Simulation summary

Calculations on the (110) surface of Sr4CaTe5 (space group I4/mmm) (6.6 Å film) with r2SCAN yield a surface energy of 0.32 J/m².